| Crystal | System | Method | Remark | Initial-state average ICOHP of the back bonds to Zr left unbroken, for surface O that gains 1 added H neighbors [eV] | Final-state average ICOHP of the unbroken back bonds to Zr of surface O atoms having 1 added H neighbors [eV] |
|---|---|---|---|---|---|
| 1.9 HCl/nm² adsorbed on hydroxylated monoclinic ZrO2(001) with an initial bridging-OH coverage of 7.5 nm⁻² | 1.07 nm² cell | r2SCAN+rVV10 | from a provisional projection | -6.25 | -3.95 |